Calculated properties

- zincite (ZnO), Mg diffusing interstitially, path: the lowest for long-range travel within one plane, charge +2: HSE06 hybrid DFT (remark: a rival form or path lies close; not checked against measurements) minimum eigenvalue of ΔP_ij = P_ij(saddle) − ⟨P_ij(ground state)⟩, averaged over orientations, P being the elastic dipole tensor (positive for expansion) 0.3 eV, second-largest eigenvalue of the migration dipole tensor P_sad − ⟨P_gs⟩, ground state averaged over its orientations, positive sign for dilation 1.9 eV, ΔP_max, largest principal elastic dipole of the transition state after subtracting the orientation-averaged ground-state dipole (positive for dilatation of the crystal) 3.2 eV
- monoclinic ZrO2 (P21/c, No. 14), point defect Cr_i, using elemental reference phases for the atomic chemical potentials: rev-vdW-DF2 with HSE06 band edges (remark: a lower state may be missing; not checked against measurements) formation energy with the Fermi level at midgap 1.28 eV, defect charge state q (E_F at midgap) 2 e
- amorphous SiO2 with 4.1 OH/nm², reaction O-H* + Mo(C6H6)2 → O-Mo(C6H6)(C6H6·H)* at a full inhibitor layer of (dimethylamino)trimethylsilane (bound by SiMe3(NMe2) + H* → SiC3H9* + C2H7N; 2.8 per nm²), less one molecule per cell,, supercell area 1.45 nm², p_gas = 10 Pa: transition-state theory on rev-vdW-DF2//r2SCAN+rVV10 (remark: not checked against measurements; one patch of a glass that a learned potential made; the slab has a lower form; with estimated vibrations) Arrhenius activation energy for reaction from the adsorbed state (250 °C) 2.09 eV, log10 of the rate constant from the adsorbed state in s⁻¹ at 250 °C -8.1, lg(k_rev/s⁻¹), T = 250 °C 1.1
- α-Ge, point defect V_Ge, at the measured lattice, charge -3, spin 1/2, about C1 symmetry, nucleus: Ge with 3 Ge at 2.49 to 2.53 Å, with the most spin: r2SCAN on HSE06 geometries (remark: probably depends on the cell's size; sensitive to the k-mesh) spin density integrated over the atom's Voronoi cell 0.161 electrons
- Si0.5Ge0.5(100)(2×1) surface with one hydrogen atom bonded to each end of every dimer, surface Ge atom (bonded to H, Si and Ge, and to In of the adsorbate; 0.2 Å above the adsorbate-free surface's top heavy atom; one of 2 alike) beside reacted InMe3 (split into CH3In (on Ge) and 2 × CH3 (on Si)), 0.82 nm⁻² coverage: PBEsol ΔSCF on r2SCAN+rVV10 geometries (remark: its lab check passed, but had no case like this; one random arrangement of the alloy; a 3p hole stands in for the 3d one; other products may be lower) germanium 3d5/2 ionisation energy referred to the adsorbate-free surface's vacuum level after calibration against a single measured line 33.68 eV, ΔBE(Ge 3d5/2) vs. the substrate peak -0.01 eV
- gas-phase reaction Si(nPr)Cl3 + NH3 → Si(nPr)Cl2(NH2) + HCl: ωB97M(2)//PBE0-D3(BJ) molar enthalpy of reaction, Δ_rH_m, at 298 K 26.8 kJ mol⁻¹
- tetragonal Ta4N5 (I4/m, No. 87): RPBE//rev-vdW-DF2 (remark: not checked against measurements) heat of formation -0.90 eV per atom
- cubic HfN (Fm-3m, No. 225), random distribution of nitrogen vacancies, 2.9 defects per 100 lattice sites, i.e. 6% of the N sublattice: GGA-PBEsol minimum N–N nearest-neighbor distance 3.14 angstrom, d_min(N–Hf) 2.19 angstrom, minimum Hf–Hf nearest-neighbor distance 3.10 angstrom
- an isolated pair of neutral B and V atoms, lowest electronic state found, spin-unrestricted: scalar-relativistic LDA (remark: unlike r2SCAN's) N_α − N_β at R = 1.3 Å 0.00
- the reactant complex of the gas-phase abstraction Ga(C2H5)3 + OH → Ga(CH3CH)(C2H5)2 + H2O, doublet: PW6B95-D3(BJ)//ωB97X-D3(BJ) (remark: not checked against measurements) ΔH(298 K) relative to separated reactants -195.1 kJ mol⁻¹
- cubic TiN (Fm-3m, No. 225), type A step edge (close-packed, square-microfaceted) on the nitrogen-terminated (111) face, single-height unreconstructed steps separated by 9.5 Å terraces on (335), edge termination ranked second in stability by PBEsol at the centre of the chemical potential window, lowest coordination number 3 on Ti, 1.3 N atoms missing per period with respect to bulk and terraces: LDA on rescaled PBEsol geometries (remark: such dipoles came out smaller than the few measured ones) step-induced dipole moment μ per edge repeat (μ > 0 lowers the work function) 2.012 D
- a free-standing (110) film of 10 cation layers cut from rock salt (Fm-3m) MgO, 2×2 cell, with 2 HCl taken up on each face per 50 Å² cell: PBEsol on r2SCAN+rVV10 geometries (remark: not checked against measurements; sensitive to the arrangement of H) absolute value of the vacuum-level discontinuity across the film 0.00 eV
- C_Ni in FM Ni(100) (site depth 3.4 Å), C shifts off the site during geometry optimization: rev-vdW-DF2 (remark: this method missed its lab check on pure metals) C-for-Ni replacement energy (reservoirs: gaseous CH4 minus 2 H2, ferromagnetic bulk Ni) 3.05 eV, E_seg (vs. equivalent site 5.2 Å deep, negative when this site is preferred) 0.03 eV
- aqueous [SbOCl(OH)4]²⁻, octahedral, singlet: B3LYP-D4/C-PCM with no outer waters bond distance d(O–H) for the H with the most positive atomic charge 0.970 angstrom, zero-point vibrational energy 144.7 kJ mol⁻¹, antimony coordination number (CN) 6
- the aqueous cleavage of the Ge-Ge bond of Ge(SiH3)2(OH)-GeH3 (a cluster model of SiGe) by water, 3 further explicit waters, in pure water, associative path: PBE0-D3(BJ)/SMD//B3LYP-D4 (remark: this method missed its lab check; the change with temperature is unreliable; ωB97M-V's barriers for Ge and SiGe are far above those from measured etch rates) log10 of the Eyring rate constant per bond (s⁻¹) in pure water at 80 °C -9.5, log10 of the Eyring rate constant per bond (s⁻¹) in pure water at 160 °C -6.9
- amorphous multicomponent oxide with In, Ga and Zn cations in a mole ratio of 2:2:1, H atom (of a hydroxyl; nearest O at 0.983 and 1.81 Å; its O has Zn at 1.98 Å (which has 4 O), In at 2.16 Å (5 O)) at interstitial H (charge -1; as a hydroxyl; nearest metals In at 2.5 Å, Zn at 2.5 Å, In at 2.9 Å, Zn at 3.0 Å and In at 3.2 Å): HSE06 on r2SCAN geometries (remark: such values missed their lab check, which had only other elements; a learned potential made the glass; metals trap two of the electrons, and in HSE06 such forms are almost never as stable as charge +1; includes a lasting rearrangement of the glass) ²H quadrupolar coupling constant (C_Q) 0.244 MHz, EFG tensor asymmetry 0.06
- pair of neutral Ca and Hg atoms in vacuum, lowest-lying state found, classical elastic scattering, repulsive part of the interaction, Ca initially at rest, vs. Hg lab kinetic energy: scalar-relativistic r2SCAN (remark: not checked against measurements) nuclear contribution to the stopping cross section at 601 eV 774 eV Å², nuclear contribution to the stopping cross section at 1802 eV 1430 eV Å², nuclear contribution to the stopping cross section at 6005 eV 2610 eV Å², nuclear contribution to the stopping cross section at 18015 eV 4110 eV Å²
- O vacancy at the 180° domain boundary on the (010) plane in polar Pca2₁ HfO2, with the tetragonal pattern kept and the polar layers in register, at -1% biaxial strain across the polar axis, charge +2, defect at (0.25, 0.75, 0.25) of the non-polar parent's cell, 3-fold O site, one defect per 53 Å² of wall, wall moving with oxygen staying in its cation tetrahedron: r2SCAN+rVV10 (remark: not checked against measurements; the wall slides freely from some places; uncorrected for its images' field, which can attract the wall) largest overall uphill energy for the domain wall to get past the defect, easier of the two directions 0.876 eV, overall DW propagation barrier across the defect site (harder direction) 0.897 eV
- O interstitial near the HfO2–Si(001) interface, 3.5 Å into the Si from interface 1, the upper (001) face of Si against HfO2, bonded to 2 Si at charge 0: TASK (remark: one site in one model; shallow levels aren't counted) charge state stable for all Fermi levels in the Si band gap 0.00 e
- tetragonal perovskite BaTiO3, point defect Fe_Ba: r2SCAN with HSE06 band edges (remark: the perfect host is probably unstable at 0 K; less sure for a partly filled d or f shell; the host's gap is unsure; this method missed its lab check) ε(+1/+2) − E_v 1.07 eV, E_c − ε(+1/+2) 2.24 eV, ε(0/+1) − E_v 2.20 eV, E_c − ε(0/+1) 1.10 eV
- the reaction Ru(cyclo[CH2CHCHCHCHCH])(C6H6)* → Ru(C6H6)* + cyclo[CH2CHCHCHCHCH]* on Ru(10-15): harmonic transition-state theory on RPBE//rev-vdW-DF2 log10(k_f/s⁻¹) at 200 °C 10.1, log10(k_f/s⁻¹) at 300 °C 10.7, log10(k_f/s⁻¹) at 400 °C 11.1, log10 of the reverse rate coefficient in s⁻¹ per surface site at 300 °C, for unit coverages of the reacting species 3.0
- amorphous multicomponent oxide with In, Ga and Zn cations in a mole ratio of 1:1:2, Zn atom (neighbours O at 1.93, 2.02, 2.02 and 2.03 Å; nearest metal Zn at 2.93 Å; 3.92 Å from the defect) at interstitial H (charge +1; as a hydroxyl; nearest metals Zn at 2.3 Å, In at 2.5 Å, Zn at 2.6 Å, In at 2.7 Å and Zn at 3.2 Å): HSE06 on r2SCAN geometries (remark: such values missed their lab check; a learned potential made the glass) C_Q(⁶⁷Zn) 17.4 MHz, EFG tensor asymmetry 0.63
- the gas-phase dissociative ionization e⁻ + In(C5Me5)Me → InMe⁺ + C5Me5 + 2 e⁻: B2GP-PLYP-D3(BJ)//ωB97X-D3(BJ) (remark: not checked against measurements) reaction threshold energy from thermochemistry at 0 K 8.44 eV
- MoF6 + SiH(CH3)3 → MoHF5 + SiF(CH3)3 (gas-phase ligand exchange): ωB97M-V//ωB97X-D3(BJ) (remark: not checked against measurements) H(products) − H(reactants) at 298 K -44.2 kJ mol⁻¹, Gibbs free energy change for the reaction at 100 °C and 1 bar -52.9 kJ mol⁻¹, Gibbs free energy change for the reaction at 200 °C and 1 bar -55.1 kJ mol⁻¹, Gibbs free energy change for the reaction at 300 °C and 1 bar -57.3 kJ mol⁻¹, Gibbs free energy change for the reaction at 400 °C and 1 bar -59.5 kJ mol⁻¹
- bare Si(100), with buckled dimers (p(2×2)), Se atom (in HSe; bonded to H, and to Si of the surface) of reacted H2Se (split into HSe (on Si) and H (on Si)), coverage 0.85 per nm²: r2SCAN on r2SCAN+rVV10 geometries (remark: other products may be lower) net Bader charge of the selenium atom in the ground state -0.49 e, Bader charge on core-ionised Se, counting the hole's positive charge -0.18 e, extra electrons in the adsorbate's Bader volumes with the core hole relative to the ground state (overestimate of charge transfer) 0.40
- reaction Cu(dmap)* + H* → Cu* + Hdmap* on Cu(111), Hdmap: 1-dimethylamino-2-propanol, dmap: 1-dimethylamino-2-propoxide: rev-vdW-DF2 (remark: this method puts whole depositions too far uphill) surface reaction energy ΔE, each adsorbate in its own cell 0.57 eV
- CH4 adsorbed on bare β-Si3N4(0001), coverage 0.67 per nm², reacted: split into CH3 (on Si) and H (on N), 1 C-H bond opened: rev-vdW-DF2//r2SCAN+rVV10 (remark: not checked against measurements; the surface is metastable, as it has a lower form; other products may be lower) reactive adsorption energy E_ads vs. gas-phase adsorbate (more negative = stronger binding) -1.74 eV
- amorphous In-Ga-Zn oxide (In:Ga:Zn = 2:1:1), Ga atom (bonded to 5 O; 3.81 Å from the defect) at an O vacancy holding one H (charge -1; as H on metal; the missing O was bonded to 1 In, 1 Ga and 1 Zn; nearest metals In at 2.2 Å, In at 2.6 Å, Ga at 3.3 Å, Zn at 3.6 Å and Ga at 3.8 Å): LAK on r2SCAN geometries (remark: such values missed their lab check; a learned potential made the glass; it may ionize in a larger cell; metals trap two of the electrons, and in HSE06 such forms are almost never as stable as charge +1; includes a lasting rearrangement of the glass) gallium-71 quadrupolar coupling C_Q 12.4 MHz
- the aqueous cleavage of the Si-O bond of Si(CH2Cl)(OH)2-OSiH3 (a cluster model of a low-k film or a silane's monolayer) by H3PO4, 3 further explicit waters, etchant at 1 mol/L, associative path: ωB97M-V/SMD//B3LYP-D4 (remark: this method missed its lab check) ΔG‡ component at 25 °C from the electronic energy in vacuum -41.5 kJ mol⁻¹, continuum solvation correction ΔΔG_solv to the free-energy barrier at 25 °C 54.4 kJ mol⁻¹, ZPE contribution to ΔG‡ at 25 °C 4.2 kJ mol⁻¹, thermal enthalpy contribution to the Gibbs free energy of activation at 25 °C -6.8 kJ mol⁻¹, −TΔS‡ at 25 °C 71.7 kJ mol⁻¹
- Ta_6 cluster on α-Al2O3(0001) hydroxylated with 15.3 bridging OH per nm², minimum-energy configuration found, non-reacted with the surface: rev-vdW-DF2 (remark: the same calculation in r2SCAN+rVV10 missed its lab check; rests on an intact structure that is metastable against reacting with the surface) cluster binding energy per atom vs. separated adatoms on the surface (positive = bound) 3.98 eV, energy required to detach a single atom from the cluster onto the bare surface as an isolated adatom 5.12 eV, energy per atom above the bulk-metal reference 2.81 eV, average binding energy per atom of the supported cluster, free-atom reference (positive = bound) 5.44 eV, splitting energy into 4-atom + 2-atom adsorbed clusters 6.33 eV, splitting energy into 3-atom + 3-atom adsorbed clusters 7.36 eV
- SiH3SiH2(ads) → SiH3(ads) + SiH2(ads) on Si-terminated t-MoSi2(112): rev-vdW-DF2 (remark: this method missed its lab check) forward barrier E_a,fwd, referenced to the adsorbed reactant 0.59 eV
- anatase TiO2 supercell of 12 formula units with 1 Ti replaced by Ba and 1 O vacancy, most stable of the configurations tested, unstressed, P1 space group: GGA-PBEsol (remark: not checked against measurements; the anatase cell is partly reconstructed) lowest non-acoustic phonon frequency at the gamma point (35-atom cell, LO-TO splitting omitted) 45 cm^-1, maximum optical phonon frequency at Γ (35-atom cell, LO–TO splitting neglected) 907 cm^-1